First-principles data

Calculations on an O atom (bonded to 3 In and 1 Ga; 2.53 Å from the defect) at interstitial H (charge -1; as H on metal; nearest metals Ga at 1.6 Å, In at 2.6 Å, Ga at 2.7 Å, Zn at 2.7 Å and Ga at 2.8 Å) in amorphous 2:1:1 indium-gallium-zinc oxide with HSE06 on r2SCAN geometries (remark: such values missed their lab check; a learned potential made the glass; usually not the lowest form at this charge) yield an electric quadrupole coupling constant C_Q of the O-17 nucleus of 4.17 MHz.
With r2SCAN ΔSCF, we obtain for a Co interstitial in monoclinic hafnium dioxide (space group No. 14) (charge -1, atom: O with 4 Hf at 2.09 to 2.35 Å, 2.9 Å from the defect) (remark: such values missed their lab check) an O 1s binding energy shift with respect to the corresponding site in the pristine bulk of -0.64 eV, an O 1s binding energy minus its site-averaged value in the defect-free lattice of -0.39 eV, an O 1s BE shift due to initial-state effects, relative to the same lattice site in the pristine bulk of -0.51 eV and a final-state contribution to the O 1s core-level shift relative to the same site in the perfect crystal of -0.13 eV.
With HSE06+D3(BJ)//r2SCAN+rVV10, we obtain for a 4-atom Nb cluster on bare β-Si3N4(0001) (lowest form found, unreacted with the surface) (remark: the same calculation in r2SCAN+rVV10 missed its lab check; an atom lies within the surface; the surface is metastable, as it has a lower form) a per-atom atomisation energy of the adsorbed cluster into gas-phase atoms, leaving the clean slab of 6.85 eV and an energy to split into supported clusters of 2 and 2 atoms of 0.10 eV.
Calculations on the transition state of the gas-phase reaction MoH2Cp2 + Si(OCH3)(OSiH3)3 → MoH(CH3O)Cp2 + SiH(OSiH3)3 (singlet path; second reactant: a molecular model of a methoxy group; surface modeled: silica) with ωB97X-D3(BJ) yield a length of the breaking Mo–H bond of 2.27 angstrom, an order of the breaking molybdenum-hydrogen bond from Mayer analysis of 0.23, a length of the breaking Si–O bond of 1.71 angstrom, an order of the breaking silicon-oxygen bond from Mayer analysis of 0.84, a r_Mo–O (forming bond) of 2.56 angstrom and a Mayer bond order of the incipient Mo···O bond of 0.17.
Calculations on the first intermediate in the aqueous cleavage of the Si-N bond of SiF3-N(CH3)SiH3 (a cluster model of SiCN) by acid hydrolysis with H3O⁺ (3 further explicit waters, etchant at 1 mol/L, associative path; at this point: adduct) with B3LYP-D4/C-PCM yield a Si-N bond distance (bond to the leaving group) of 1.737 angstrom, a silicon–oxygen distance in the new bond of 1.963 angstrom and a bond angle between the newly attached and departing groups of 86 °.
Calculations on the reaction HF(g) → HF(surface, split or whole) on fluorinated anatase TiO2(001), with 4.7 terminal F per nm², after adsorbing 4.7 HF per nm² (1.28 nm² cell) with RPBE//r2SCAN+rVV10 (remark: not checked against measurements; a rebuilt layer, which a real surface needn't reach) yield a cumulative average reaction energy up to this coverage, starting from zero of -0.60 eV and a mean energy of reaction for raising the coverage from 3.1 per nm² to this value of -0.64 eV.
With optB88-vdW//rev-vdW-DF2, we obtain for the loss of one H atom from adsorbed H2O2 to the Rh(111) surface, leaving OOH* and H*, at an oxygen precoverage of 11.9 atoms per nm² (lateral cell area: 1.01 nm²) (remark: not checked against measurements; the layer rearranges into a higher form than its reference, and a lower one may exist; an adsorbed state may be short-lived) an energy of reaction with all species adsorbed separately of 1.08 eV.
With ωB97M(2) with measured sublimation enthalpies and rev-vdW-DF2's formation energy of the solid, we obtain for the gas–solid reaction TaBr5(g) + 9/2 SiH2Cl2(g) → TaSi2(s) + 5/2 SiBr2(g) + 9 HCl(g), written per TaBr5 molecule (remark: the same calculation in ωB97M-V missed its lab check) a reaction enthalpy at 298 K of 8.93 eV.
Calculations on the reaction Ru(dmbd)(CO)3* → Ru(dmbd)(CO)2* + CO* on Ru(10-15) (dmbd: 2,3-dimethylbutadiene) with r2SCAN+rVV10//rev-vdW-DF2 (remark: this method puts whole depositions too far uphill; a bond is so stretched that an adsorbate may be little more than its pieces) yield an energy of reaction with all species adsorbed separately of -1.21 eV.
With r²SCAN, we obtain for an O atom (bonded to 2 In and 2 Ga; 3.00 Å from the defect) at an O vacancy (charge +2; the missing O was bonded to 1 In and 2 Ga; nearest metals In at 2.2 Å, Ga at 2.4 Å, Ga at 3.2 Å, In at 3.7 Å and Ga at 3.8 Å) in amorphous In-Ga-Zn oxide (In:Ga:Zn = 3:2:1) (remark: such values missed their lab check; a learned potential made the glass) an electric quadrupole coupling constant C_Q of the O-17 nucleus of -3.67 MHz and a quadrupolar asymmetry parameter η_Q of 0.07.
With r2SCAN-D4/SMD//B3LYP-D4, we obtain for Sn silicate Si-O scission by F⁻(aq) (cluster model SiF3-OSn(OH)3) (explicit solvation by 3 further H2O, 1 mol dm⁻³ etchant, by an associative mechanism) (remark: this method missed its lab check; includes the metal's uptake of water; the metal may hold too few waters; forms with a further bridge, which can be much lower, were left out) a ΔG(INT3, adduct) vs. separated reactants at 25 °C of -82.7 kJ mol⁻¹, a ΔG of adduct intermediate IM4 with respect to the separate reactants at 25 °C of -80.1 kJ mol⁻¹, a ΔG of TS5 (Si–O cleavage) vs. separated reactants at 25 °C of -50.7 kJ mol⁻¹ and a ΔG_PC relative to isolated reactants (T = 25 °C) of -63.5 kJ mol⁻¹.
Calculations on the band of the Si-O stretch of OH bonded to Si (mixed with the bend of OH bonded to Si; motion of the slab's own bonds; one mode per cell) at the reacting site after the step O-H* + (O)2MoCl3* → (O)3MoCl2* + HCl (earlier: MoCl5 binds at O-H and loses Cl as HCl, then the grafted group loses Cl as HCl to another O-H) on amorphous SiO2 with a surface OH density of 4.1 nm⁻² (A_cell = 1.5 nm²) with GGA-PBEsol (remark: not checked against measurements; one small patch, and a learned potential made the glass; the product may have lower forms) yield an infrared intensity per cell for polarization perpendicular to the surface of 3.6 km/mol.
Calculations on a C atom (in C2H6In; bonded to 3 H and In; C-In 2.18 Å) of the adsorbed product of the step O-H* + InMe3 → O-InMe2* + CH4 on hydroxylated bixbyite Y2O3(111), with 3.1 bridging OH per nm² (coverage 0.52 per nm²) with r2SCAN ΔSCF on r2SCAN+rVV10 geometries (remark: its lab check passed, but had no case like this; the product may have lower forms) yield a C 1s binding energy (referenced to the vacuum level of the adsorbate-free surface, calibrated to one measured line) of 288.19 eV.
Calculations on the aqueous cleavage of the Ge-Ge bond of Ge(GeH3)(OH)2-GeH3 (a cluster model of germanium) by HF2⁻ (4 further explicit waters, etchant at 1 mol/L, associative path) with ωB97M-V/SMD//B3LYP-D4 (remark: this method missed its lab check) yield an electronic complexation energy (reactant complex minus separated reactants) of -50.7 kJ mol⁻¹, an electronic energy of the first transition state (Ge-F bond formation) relative to the separated reactants of 3.8 kJ mol⁻¹, an electronic energy change from the separated reactants to the first intermediate (adduct) of -19.3 kJ mol⁻¹, a relative electronic energy of TS2 (Ge-Ge breaking and H transfer) vs. separated reactants of 49.5 kJ mol⁻¹, an E_elec rel. to isolated reactants (2nd intermediate, bond broken, new group on centre) of 48.1 kJ mol⁻¹ and an electronic energy change from the separated reactants to transition state 3 (hydrogen transfer) of 58.7 kJ mol⁻¹.
Calculations on one Sc atom on free-standing monolayer 1H-WS2 with a vacancy of one W and three of its S neighbours (cut from the upper face) with r2SCAN+rVV10 (remark: not checked against measurements; leaving the opening costs more) yield a top-to-bottom penetration barrier (E_b) from the as-landed adsorbed state of 0.35 eV and a penetration barrier from below, relative to the landing site of 0.14 eV.
With r2SCAN+rVV10, we obtain for a Si atom (bonded to 3 H and Cl) of intact adsorbed SiH3Cl on O-covered Ir(111) (0.25 ML, fcc sites, 2×2) (coverage = 0.98/nm2) (remark: at best metastable, as a reacted form is lower) a shortest Si–H bond length of 1.47 angstrom, a maximum bond distance r_max(Si–H) of 1.48 angstrom, a Si-Cl bond distance of 2.11 angstrom and a height above the topmost non-hydrogen atom of the adsorbate-free surface of 2.3 angstrom.
With GGA-PBEsol, we obtain for the band of the wag of NH2 bonded to two Mo (mixed with the twist of NH2 bonded to two Mo; the lower in wavenumber of 2 such; one mode per cell) at the reacting site after the step N2H4 → NH2* + NH2* (N2H4 dissociates at its N-N bond) on clean Mo(110) surface (A_cell = 1.1 nm²) (remark: such values missed their lab check in r2SCAN+rVV10; the product may have lower forms) a ν̃_harm of 665 cm^-1.
Calculations on gaseous BMe2(dmp) (name: (3-dimethylaminopropyl)dimethylborane) with r2SCAN-D4//ωB97X-D3(BJ) (remark: not checked against measurements) yield a vertical IP of 8.67 eV and an AIE of 7.54 eV.
Calculations on tetragonal (P42/nmc) ZrO2 with Sc on 6.25% of the cation sites and H on 3.12% of the anion sites (stress-free, one quasi-random Zr30Sc2O62H2 cell) with r2SCAN+rVV10 yield a density of 5.933 g/cc and an effective polar optical phonon frequency of 222 cm^-1.
Calculations on a surface Ga atom (bonded to 4 O, and to O of the adsorbate; 1.9 Å below the adsorbate-free surface's top heavy atom) beside reacted atomic O (turned into HO2 (with OH from the slab, on Ga)) on (010)-oriented β-Ga2O3 with a hydroxylated surface (terminal OH: 5.8 × 10¹⁴ cm⁻², bridging OH: 5.8 × 10¹⁴ cm⁻²) (coverage = 0.73/nm2) with HSE06 ΔSCF on r2SCAN+rVV10 geometries (remark: its lab check passed, but had no case like this; other products may be lower) yield a Ga 2p3/2 core-level shift with respect to the substrate line of 0.11 eV.
With HSE06, we obtain for C_i near the SiO2/4H-SiC(11-20) interface (in amorphous SiO2, 4.6 Å from interface 2, coordinated by 1 O and 1 Si in charge state +2 and by 1 O and 2 Si in charge state -2) (remark: one site in one model; a metastable level; includes a wider rearrangement of the stack; its rebonding leaves an atom further out short of a bond; not converged with the cell's size; this method missed its lab check; includes rebonding) a vertical +2-to-+1 level measured from the valence band maximum of 4H-SiC of 2.74 eV, a structural relaxation energy after vertical charging, q = +2 to q = +1 of 1.05 eV and a ΔQ between the relaxed geometries of charge states +2 and +1 of 9.8 amu^½ Å.
Calculations on the polar Pca2₁ phase of ZrO2 with 3.12 cat.% Sr and 6.25 cat.% Nb (at zero stress, one Zr29Nb2SrO64 SQS realization, spatially uniform switching, roles of polar and spacer layers exchanged) with r2SCAN+rVV10 yield a transition-state volume per cation of 34.20 Å³ and a computed energy gap (at the transition state) of 3.72 eV.
Calculations on an O atom (bonded to H and C; donating an H bond to O) of intact adsorbed EtCOOH on monoclinic ZrO2(-111) hydroxylated to 4.5 bridged OH groups/nm² (coverage = 0.75/nm2) with HSE06 ΔSCF on r2SCAN+rVV10 geometries (remark: not checked against measurements; at best metastable, as a reacted form is lower; a bond of the surface opens) yield a core-level O 1s binding-energy shift (relative to O bonded to H and C in gaseous EtCOOH) of -2.54 eV.
Calculations on the reaction O-H* + Cu(dmap)2 → O-Cu(dmap)* + Hdmap (first ligand exchange; dmap = 1-dimethylamino-2-propoxo) on hydroxylated α-Al2O3(0001) surface (15.3 bridging OH nm⁻²) (lateral cell area of 1.37 nm²) with HSE06-D3(BJ)//r2SCAN+rVV10 (remark: r2SCAN+rVV10 missed its lab check on barriers; a higher saddle may lie on the way) yield an E_a from the adsorbed state of 1.06 eV, a ΔE_TS with reactants at infinite separation as reference of -0.81 eV, a ΔE‡_rev (adsorbed products) of 0.09 eV and an energetic span of the reaction path, desorption included (largest rise from any state to a later one) of 1.77 eV.
With optB86b-vdW, we obtain for the AbA–BcB stacking of bilayer WSSe with its S-W-Se sheets in S-to-S contact (under +2% biaxial strain, stacking listed bottom to top, anions in uppercase) (remark: not checked against measurements) a potential step (top vacuum minus bottom vacuum) of -74.1 mV, a rigid-layer shear mode frequency of 16.4 cm^-1, a layer-breathing mode (LBM) frequency for rigid layers of 27.8 cm^-1, a splitting between the two highest valence bands at K of 79 meV and an interlayer electrostatic potential difference (top minus bottom, averaged over each layer's atoms) of -73.6 mV.
Calculations on gaseous SnCl(OEt) (name: chloro(ethoxo)tin) with binary-encounter-Bethe (BEB) theory on G0W0 levels//ωB97X-D3(BJ) (remark: not checked against measurements) yield a Maxwell-averaged electron ionisation rate coefficient ⟨σv⟩ at T_e = 2 eV of 4e-16 m³/s, a Maxwell-averaged electron ionisation rate coefficient ⟨σv⟩ at T_e = 3 eV of 3.4e-15 m³/s, a Maxwell-averaged electron ionisation rate coefficient ⟨σv⟩ at T_e = 5 eV of 2.2e-14 m³/s and a Maxwell-averaged electron ionisation rate coefficient ⟨σv⟩ at T_e = 10 eV of 1.1e-13 m³/s.
With r²SCAN, we obtain for a Si–Al defect pair (Si_C–Al_C) in diamond (carbon) (global-minimum configuration found for each charge state) (remark: the pair may not be bound) an Ω_rel at q = 0 of 18.0 Å³, a strain derivative of the formation energy in charge state 0 under tensile biaxial strain in the (001) plane of -905 meV/%, a minimum ∂E_form/∂ε over orientations, uniaxial tension along [110] with lateral relaxation, charge state 0 of -555 meV/% and a strain derivative of the defect formation energy for uniaxial stress along [110] (tensile strain positive), charge state 0, maximum over defect orientations of -337 meV/%.
Calculations on dissociation of adsorbed SiHBr2 into SiHBr* and Br* on Si-terminated Mo5Si3(110) with r2SCAN+rVV10//rev-vdW-DF2 (remark: not checked against measurements) yield an energy of reaction with all species adsorbed separately of -0.37 eV.
With HSE06, we obtain for a Sc–Mn defect pair (Sc_Ga–Mn_Ga) in gallium(III) nitride (GaN) (charge 0, spin 2, about Cs symmetry, nucleus: Ga with 4 N at 1.93 to 1.96 Å, 3.22 Å from the atom with the most spin, mean of 2 alike) (remark: the isotropic part lacks core polarization) a gallium-69 hyperfine parameter along the principal axis of weakest coupling of 16.9 MHz, a gallium-69 hyperfine parameter along the principal axis of second-strongest coupling of 17.2 MHz and a principal value of A(⁶⁹Ga) with the greatest magnitude of 21.2 MHz.
Calculations on Cl replacing Si at the bcc Ta(110)/C54 TiSi2(001) coincidence interface (substituting on the most compressed Si site, one solute atom per 1.18 nm², matched at 6:15 surface cells, rotated by 10.7°, Ta strained by 1.6% and 0.2%, with a the shortest axis and c the longest) with r²SCAN (remark: not checked against measurements; an idealized interface, with no sites tried inside the Ta) yield an impurity segregation energy with respect to a substitutional lattice site in bulk TiSi2 (negative if bound) of -0.30 eV.
With r2SCAN+rVV10, we obtain for the etch step *NH2 + *NH → *N + NH3(g) (NH3 forming from NH2 and a neighbouring NH; once the site has reacted with 3 HF) on bare TiN(100) (1.16 nm² cell) (remark: not checked against measurements; other bonds change too; the initial surface may have a lower form; the reference surface relaxed to a lower form) a ΔE_r to the separated products at the best site found of 0.63 eV.
Calculations on 6-layer WSe2 with the layer registry AbA/BcB/CaC/BcB/CaC/BcB (stacking listed bottom to top, anions in uppercase) with optB86b-vdW (remark: not checked against measurements) yield a lattice constant (fixed at the monolayer value) of 3.297 angstrom, a potential step (top vacuum minus bottom vacuum) of -50.9 mV and an out-of-plane polarization P_2D (positive upward) of -0.451 pC/m.